RPBE on rescaled r2SCAN geometries run on WC in P-6m2, isolated [10-10] wire in vacuum, 1.49 nm in diameter,, modeled as a periodic W42C42 cell of 84 atoms (remark: functionals differ widely on its moments) finished: maximum atomic magnetic moment = 0.09 μB, min. on-site moment μ_min (negative if antiparallel to μ_max) = 0.00 μB, net magnetic moment per 84-atom cell (sum of atomic moments) = 0.22 μB
r2SCAN ΔSCF on r2SCAN+rVV10 geometries run on α-cristobalite-phase SiO2(101) with 4.9 surface Si-H species per nm², C atom (in C2H5O2; bonded to 3 H and C) of reacted acetic acid (turned into C2H5O2 (with H from the slab, on Si)), coverage = 0.61/nm2 (remark: not checked against measurements; other products may be lower) finished: C 1s BE shift (reference: C attached to C and 3 H in AcOH vapor) = -1.07 eV, initial-state C 1s binding energy shift with respect to C bound to 3 H and another C in gaseous AcOH = -0.25 eV, final-state contribution to the C 1s core-level shift relative to C bonded to 3 H and C in gas-phase AcOH = -0.82 eV
r2SCAN+rVV10 run on clean Nb(110), reaction H2 → H* + H* (dissociative adsorption), surface supercell of 1.23 nm² (remark: not checked against measurements) finished: ΔE_rxn from the separated reactants to the product = -1.99 eV, E(product, best site found) − E(separated reactants) = -2.11 eV
PBEsol on HSE06 geometries run on HfO2 in Pca21, (Ta_Hf–H_i) defect complex, charge -3, spin 1/2, about C1 symmetry, nucleus: O with 3 Hf at 2.03 to 2.13 Å, 3.26 Å from the atom with the most spin (remark: the electron may be partly the host's own) finished: ¹⁷O isotropic hyperfine coupling constant = -9.77 MHz, uniaxial hyperfine constant b of the oxygen-17 nucleus (A∥ = a + 2b) = -1.95 MHz, nuclear quadrupole coupling constant of ¹⁷O = 1.68 MHz, Voronoi atomic spin population ρ = 0.022 electrons
r²SCAN run on ZrSiO4 in I41/amd, vacancy of Si, net spin 1 μB at charge -1 and 0 μB at charge -2, in a metastable form at charge -2 (remark: one charge is never the lowest (negative U); such values missed their lab check) finished: relaxation energy in charge state -1, from the equilibrium geometry of charge state -2 = 1.80 eV, relaxation energy in charge state -2, from the equilibrium geometry of charge state -1 = 1.69 eV
r²SCAN run on amorphous InZnO_x (In/Zn = 1/3), Zn atom (with a share of the trapped electrons; neighbours O at 1.98, 2.06 and 2.07 Å; nearest metal Zn at 2.45 Å; 1.9 Å from the defect) at an O vacancy (charge 0; the missing O was bonded to 1 In and 3 Zn; nearest metals Zn at 1.8 Å, Zn at 1.9 Å, In at 2.2 Å, Zn at 2.8 Å and Zn at 3.4 Å) (remark: such values missed their lab check; a learned potential made the glass) finished: ⁶⁷Zn quadrupolar coupling constant C_Q = 43.6 MHz, EFG asymmetry parameter η = 0.15
LAK on r2SCAN geometries run on amorphous In-Ga oxide (In:Ga = 2:1), In atom (bonded to 6 O; to 5 O without the defect; 3.93 Å from the defect) at interstitial H (charge -1; as H on metal; nearest metals In at 1.8 Å, In at 2.0 Å, Ga at 2.7 Å, In at 3.5 Å and In at 3.6 Å) (remark: such values missed their lab check, which had only other elements; a learned potential made the glass; usually not the lowest form at this charge; includes a lasting rearrangement of the glass) finished: ¹¹⁵In C_Q = 92 MHz
DD-r2SCAN run on anatase (TiO2), V_Ti, total spin moment of 2 μB in the 0 charge state and 1 μB in the -1 charge state, with a metastable structure in the 0 charge state (remark: one charge is never the lowest (negative U); such values missed their lab check) finished: vertical emission energy for recombination of a conduction band electron with the defect in charge state 0 = 0.56 eV
r2SCAN on HSE06 geometries run on rutile SnO2 in P42/mnm, Ta on Sn's site next to Zn on Sn's site, charge +1, spin 1, about C1 symmetry, nucleus: Sn with 6 O at 2.03 to 2.07 Å, 4.7 Å from the atom with the most spin finished: Voronoi atomic spin population ρ = -0.001 electrons
r²SCAN run on Cu2Al3 in P-3m1, free-standing 1.09 nm diameter [0001] nanowire, 32 atoms per repeat, as Al19Cu13, 300 K, current along the wire (remark: not checked against measurements) finished: ballistic conductance Gb = 5.24 G₀, area-normalized ballistic conductance = 0.437 ×10¹⁵ S/m², ballistic conductance per unit area normalised by its bulk value = 0.821, conductivity ratio σ/σ_bulk assuming equal, constant relaxation times = 0.553
optB88-vdW//rev-vdW-DF2 run on BH3 adsorbed on Ru(0001) precovered with 3.1 Me-amd per nm², 1.59 nm² cell, Me-amd: N,N'-dimethylacetamidinate (remark: the same calculation in rev-vdW-DF2 missed its lab check on clean surfaces) finished: surface binding energy of the adsorbate, Eb (negative if bound) = -2.44 eV
ωB97M-V/SMD//B3LYP-D4 run on the aqueous cleavage of the Si-P bond of SiH2(OH)-PH2 (a cluster model of phosphorus-doped silicon) by HF with H3O⁺, 3 further explicit waters, etchant at 1 mol/L, its parts already together, associative path (remark: this method missed its lab check) finished: ΔEel(separated reactants → reactant complex) = -30.8 kJ mol⁻¹, electronic energy of the first saddle point (Si–F bond making with 2 H transfers) relative to the separated-reactant asymptote = -8.0 kJ mol⁻¹, electronic energy of INT1 (adduct) relative to the isolated reactants = -54.1 kJ mol⁻¹, relative electronic energy of TS2 (H transfer, separated reactants as zero) = -10.5 kJ mol⁻¹, electronic energy of the addition intermediate Int2 relative to the separated-reactant asymptote = -48.5 kJ mol⁻¹, electronic energy of INT3 (adduct) relative to the separated reactants = -70.4 kJ mol⁻¹
r²SCAN run on ZnO in the flat-layer P6_3/mmc-type hexagonal structure (planarity imposed), cation sites 4.17% occupied by Ga and 2.08% vacant for charge neutrality, no applied stress, one SQS realization with cell contents Zn45Ga2O48 (remark: not checked against measurements) finished: relative energy with respect to the wurtzite phase = 103.7 meV per formula unit
harmonic transition-state theory on r2SCAN+rVV10//rev-vdW-DF2 run on reaction Ir(C2H4)2(Cp)* → Ir(C2H4)2* + (Cp)* on Ir(211) precovered with 7.7 CO per nm², A = 1.82 nm² (remark: the same calculation in rev-vdW-DF2 missed its lab check on clean surfaces' barriers; the barrier may be too high, as the path starts above the reactants' lowest state; DFT didn't follow the whole path; may be too fast, as any rise to the separated fragments isn't counted) finished: lg(k_fwd/s⁻¹) at 200 °C = -11.2, lg(k_fwd/s⁻¹) at 300 °C = -7.1, lg(k_fwd/s⁻¹) at 400 °C = -4.2, log10 of the reactive uptake coefficient at 300 °C, excluding site blocking by the layer = -6.3
rev-vdW-DF2 on r2SCAN+rVV10 geometries run on one C atom on free-standing monolayer h-BN with a single B vacancy (remark: barely checked against measurements) finished: ΔE_trap at the deepest site (relative to a pristine-sheet adatom, negative if trapped) = -12.44 eV
RPBE on r2SCAN geometries run on 2×1 reconstructed Si0.5Ge0.5(100) surface, each dimer atom bearing one H, with O added at a density of 3.3 per square nanometre, recoil ejection of O from the surface, 1.22 nm² slab at 0 K, O launched along the outward normal from 1.36 Å below the top atom, 2 bonds to substrate Si (remark: not checked against measurements) finished: energy to remove a neutral O atom to infinity without relaxation = 7.97 eV
HSE run on hexagonal La2O3 in P-3m1, Zr on La's site next to interstitial H, charge +1, spin 1/2, about C1 symmetry, nucleus: La with 7 O at 2.35 to 2.73 Å, 3.44 Å from the atom with the most spin (remark: hardly checked against measurements for such a metal; this charge is never the stable one; the isotropic part lacks core polarization) finished: smallest-magnitude principal value of the ¹³⁹La hyperfine tensor = 45.8 MHz, intermediate-magnitude principal value of the ¹³⁹La hyperfine tensor = 46.5 MHz, eigenvalue of the ¹³⁹La hyperfine interaction tensor with the largest absolute value = 60.9 MHz
LAK on r2SCAN geometries run on amorphous oxide with a metal composition of In:Ga:Zn = 1:3:2, O atom (neighbours Ga at 1.93 Å (which has 5 O), In at 2.11 Å (5 O), Ga at 2.15 Å (5 O); 2.47 Å from the defect) at an O vacancy with one H 4.2 Å away (charge 0; as H on metal; the missing O was bonded to 2 In and 1 Ga; the metals nearest to the vacant site are Ga at 1.9 Å, Zn at 1.9 Å, Zn at 2.3 Å, In at 3.1 Å and Ga at 3.8 Å) (remark: a learned potential made the glass; this form is never the stable one in HSE06) finished: atomic s spin population ρs in the PAW sphere = 0.003 electrons, l = 1 projected spin population in the atom's PAW augmentation sphere = 0.029 electrons
PBE0-D3(BJ)//ωB97X-D3(BJ) run on gas-phase dissociative electron attachment e⁻ + ScH(NEtMe)2 → ScH(NEtMe) + NEtMe⁻ (remark: not checked against measurements) finished: thermochemical threshold at 0 K = 3.17 eV
transition-state theory with Eckart tunneling on r2SCAN-D4//ωB97X-D3(BJ) run on protolytic ligand substitution of HfCl4(g) with CH3C(O)OH(g) that produces Hf(CH3C(O)O)Cl3(g) and releases HCl(g) (remark: the same calculation in ωB97M-V missed its lab check on rates; overstated, as the saddle lies below the reactants) finished: log10 of the high-pressure-limit rate constant (cm³ molecule⁻¹ s⁻¹) at 100 °C = -12.3, log10 of the high-pressure-limit rate constant (cm³ molecule⁻¹ s⁻¹) at 200 °C = -12.7, log10 of the high-pressure-limit rate constant (cm³ molecule⁻¹ s⁻¹) at 300 °C = -13.0, log10 of the high-pressure-limit rate constant (cm³ molecule⁻¹ s⁻¹) at 400 °C = -13.1
HISS run on a Si dangling bond (backed by three Si) with added OH near the interface of HfSiO4 on Si(001), 0.6 Å into the Si from interface 2, the lower (001) face of Si against HfSiO4 (remark: one site in one model; shallow levels aren't counted; a lower structure may be missing; its depth differs with its charge) finished: charge state stable for all Fermi levels in the Si band gap = 0.00 e
r²SCAN run on amorphous In-Zn oxide (In:Zn = 1:1), O vacancy holding one H (charge 0; as H on metal; the missing O was bonded to 1 In and 2 Zn; nearest metals Zn at 1.8 Å, Zn at 1.9 Å, In at 2.7 Å, Zn at 3.2 Å and Zn at 3.7 Å) (remark: not checked against measurements; a learned potential made the glass; this form is never the stable one in HSE06) finished: rms width of the whole ESR spectrum from In, Ga and H hyperfine coupling = 4.8 mT, residual In, Ga and H hyperfine-induced ESR width without the dominant nucleus (SD of the full spectrum about its centre) = 2.6 mT, normalized participation ratio of the spin density (~160-atom cell) = 0.042
HISS run on diamond cubic Si in Fd-3m, Al on Si's site next to Zn on Si's site, net spin 1 μB at charge 0 and 0 μB at charge -1 (remark: such values missed their lab check) finished: effective mode energy in charge state 0, one-dimensional 0/-1 configuration coordinate = 24 meV, relaxation energy in charge state -1, from the equilibrium geometry of charge state 0 = 0.16 eV, S (q = -1, from the q = 0 geometry) = 5.5, effective mode energy in charge state -1, one-dimensional 0/-1 configuration coordinate = 29 meV, free-to-bound emission linewidth at 0 K (electron capture in charge state 0) = 0.16 eV
r2SCAN on HSE06 geometries run on wurtzite GaN in P63mc, (Mn_Ga–Sc_Ga) defect complex, charge +1, spin 3/2, about Cs symmetry, nucleus: Mn with 4 N at 1.85 to 1.96 Å, part of the defect and with the most spin (remark: transition-metal guests' couplings missed their lab check; the orbital term is left out, and may be large) finished: A_iso(⁵⁵Mn) = -69.4 MHz, ⁵⁵Mn anisotropic hyperfine coupling b (A∥ = a + 2b) = 26.7 MHz
rev-vdW-DF2 run on Pd substituting for one Mo atom 2.3 Å beneath the stepped Mo(321) surface (remark: this method missed its lab check on pure metals) finished: substitutional energy of Pd at the Mo site (μ_Pd and μ_Mo from the pure solids) = 1.13 eV, solute segregation energy (zero at the corresponding site 4.0 Å deep, negative where this site is more stable) = 0.35 eV
PBEsol ΔSCF on r2SCAN+rVV10 geometries run on (010) β-Ga2O3 hydroxylated to 5.8 bridging and 5.8 terminal OH/nm², surface Ga atom (bonded to 5 O, and to Cl of the adsorbate; 1.7 Å below the adsorbate-free surface's top heavy atom) beside reacted HCl (split into Cl (on Ga) and H (on O)), coverage = 0.73/nm2 (remark: its lab check passed, but had no case like this; other products may be lower) finished: EB(Ga 2p3/2) − EB(substrate Ga 2p3/2) = 0.01 eV
HSE06 on r2SCAN geometries run on amorphous GaZnO_x (Ga/Zn = 1/1), O atom (bonded to 1 Ga and 2 Zn; 1.73 Å from the defect) at interstitial H (charge +1; as a hydroxyl; nearest metals Ga at 2.4 Å, Ga at 2.5 Å, Zn at 2.8 Å, Zn at 2.8 Å and Ga at 3.0 Å) (remark: such values missed their lab check; a learned potential made the glass) finished: C_Q (e²qQ/h) of ¹⁷O = 2.83 MHz
HISS run on a Ga dangling bond (backed by three N) near the interface of Al2SiO5 on GaN(0001), 0.9 Å into the GaN from interface 1, the Ga face, (0001), of GaN against Al2SiO5, total charge 0, reaction: among the atoms of Ga• + H2, a step that breaks H-H and forms Ga-H (remark: one path at one site in one model; not checked against measurements) finished: initial-state energy on the reaction path, measured from the bare neutral dangling bond and isolated H2 = 1.04 eV
r2SCAN on HSE06 geometries run on baddeleyite (ZrO2), (Si_Zr–O_i) defect complex, charge +1, spin 1/2, about C1 symmetry, nucleus: Zr with 7 O at 2.06 to 2.25 Å, 3.01 Å from the atom with the most spin finished: Voronoi atomic spin population ρ = 0.001 electrons
PBE0-D3(BJ)//ωB97X-D3(BJ) run on gas-phase dissociative ionization e⁻ + CoCp(C2Me2) → CoCp + MeC≡CMe⁺ + 2 e⁻, C2Me2: 2-butyne (remark: not checked against measurements; a ground state's spin is unsure) finished: thermochemical threshold at 0 K = 11.21 eV
HISS run on wurtzite ZnO in P63mc, P_O, M_tot = 1 μ_B at q = +4, M_tot = 0 μ_B at q = +3 (remark: it has rearranged away from the named sites; one charge is never the lowest (negative U); the same atoms are lower as another defect; an unsure charge correction; one vibration describes it poorly; such barriers missed their lab check, and real ones can be far lower) finished: Marcus barrier for electron capture in charge state +4 = 0.15 eV, height of the crossing point above the initial-state minimum in the configuration coordinate diagram, hole capture at q = +3 = 0.00 eV, Marcus-theory energy barrier to hole capture, initial charge +3 = 0.00 eV
PBEsol on r2SCAN geometries run on Zr on W's site in amorphous Ni55W45, mean over sites (remark: not checked against measurements; a learned potential made the glass; some hops end in hardly any well; only 1 site gave a value; sites were chosen for an easy hop of the host's atom) finished: hopping barrier to a neighbouring vacant W site = 0.37 eV